DFT results

RhCaN (P4_2/mmc, No. 131) | SCAN+rVV10 | formation enthalpy -0.8 eV per atom
AgY2Si (Amm2, No. 38) | DFT-HSE06 | formation enthalpy -0.6 eV per atom
Cu2Ni3Y (P6/mmm, No. 191), biaxially strained by -0.75% in the (0001) plane | HSE12s+SOC | volume 14 Å³/atom
BaPtSe6 (P-1) | MS0 | me* 0.53 m_e